Task: estimate the r2SCAN+rVV10 result for the reaction Zr(Me2amd)* + 3 F* → Zr vacancy + ZrF3(Me2amd)(g) (Me2amd = N,N'-dimethylacetamidinate) at a top Zr atom (originally bonded to 6 F) on ZrF4(100) in the β phase (1.54 nm² cell) (remark: not checked against measurements).
Answer: desorption energy of the etch product 4.08 eV

Task: estimate the ωB97M-V/SMD//B3LYP-D4 with 12 explicit outer waters result for the formation of [Ag(NH3)(H2O)]⁺ from [Ag(H2O)4]⁺ and NH3 in water with loss of 3 H2O (remark: this method missed its lab check; the method's mean absolute error on like measurements is 1.8 log units).
Answer: log10 of the binding constant at 25 °C 2.3 and standard Gibbs energy of reaction at 25 °C -13.1 kJ/mol

Q: What does r2SCAN give for the fcc Cu Σ11 (113)[1-10] symmetric tilt GB with P at the boundary (substituting for Cu, 1.18 solute atoms per nm²)?
A: The shortest P-Cu distance is 2.34 Å, the Bader charge of the P solute is -0.55 e and the expansion normal to the boundary, relative to the clean one is 0.01 Å.

Q: What does HSE06 on r2SCAN+rVV10 geometries give for a free-standing (101) film of 8 cation layers cut from polar orthorhombic (Pca21) HfO2 (polar axis c, in-plane lattice relaxed, with areas as cut, bare, faces named by its polarization as cut) (remark: not checked against measurements)?
A: The energy of the crystal that it was cut from relative to the bulk monoclinic (P21/c) phase is 72.4 meV per cation.

Q: What does r2SCAN + T-matrix and Boltzmann transport give for Sn on Zn's site in ZnInGaO4 in R3m (ordered model, charge +2, no free-carrier scattering, 1e20 defects/cm³, averaged over directions) (remark: this method missed its lab check on dopants that give free carriers; the defect's scattering is probably a little low; the real, disordered material conducts heat much less well)?
A: The lattice thermal conductivity at 200 K is 35.4 W/(m K), the lattice thermal conductivity at 400 K is 15.6 W/(m K) and the lattice thermal conductivity at 600 K is 10.1 W/(m K).

Task: estimate the scalar-relativistic r2SCAN result for an isolated pair of neutral B and Al atoms (lowest electronic state found, head-on collision, by centre-of-mass energy) (remark: not checked against measurements).
Answer: distance of closest approach (at 1000 eV) 0.2587 Å and distance of closest approach (at 3000 eV) 0.1388 Å

Task: estimate the r2SCAN result for an O atom (bonded to 3 Ga; 3.56 Å from the defect) (the lower in shift of 2 such) at an O vacancy holding two H (charge 0; as two H on metals; the missing O was bonded to 3 Ga; nearest metals Ga at 1.8 Å, Ga at 1.8 Å, Ga at 2.5 Å, Ga at 3.1 Å and Ga at 3.5 Å) in glassy Ga2O3 (remark: not checked against measurements; a learned potential made the glass; with the core hole its sign may differ).
Answer: initial-state O 1s binding-energy shift (relative to its element's mean in the defect-free film) -0.62 eV and initial-state O 1s binding-energy shift (relative to the same atom without the defect) 0.01 eV

Task: estimate the r2SCAN-D4/SMD//B3LYP-D4 with no outer waters result for the aqueous equilibrium [Al(H2O)6]³⁺ + C4H5NO4²⁻ ⇌ [Al(C4H5NO4)(H2O)3]⁺ + 3 H2O (ligand, in any protonation state: L-aspartate) (remark: the same calculation in ωB97M-V/SMD missed its lab check; the method's mean absolute error on like measurements is 8.8 log units).
Answer: log10 of the binding constant at 25 °C 30.7